First-principles data

1. 3C-carborundum, O at the C position, net charge +2 per defect, number density 1 x 10^20/cm^3, scattering by free charge carriers excluded: r2SCAN + T-matrix and Boltzmann transport (remark: this method missed its lab check on dopants that give free carriers; the defect's scattering is probably a little low) mean phonon-defect scattering rate from the force-constant change alone (2 THz) 0.17 ns⁻¹, mean phonon-defect scattering rate from the force-constant change alone (3 THz) 1.1 ns⁻¹, mean phonon-defect scattering rate from the force-constant change alone (4 THz) 5.9 ns⁻¹, mean phonon-defect scattering rate from the force-constant change alone (6 THz) 250 ns⁻¹, mean phonon-defect scattering rate from the force-constant change alone (8 THz) 64 ns⁻¹, mean phonon-defect scattering rate from the force-constant change alone (12 THz) 93 ns⁻¹